First-principles data

Formula; Symmetry; Functional; Result
C₅H₄N₂O₃Se₂; #2; PET-OMAD-S+D3(BJ) (machine-learned potential); V/N 11.0 A^3/atom
NiCsS₂; #71; DFT (r2SCAN); "theoretical density 3.830 g/cm³; average nearest-neighbor distance ⟨dNN⟩ 2.477 Å; unit-cell edge length a 5.527 Å; unit-cell edge length b 6.984 Å; c 11.49 Å; avg. NN distance at the Ni site (4 neighbors) 2.150 Å"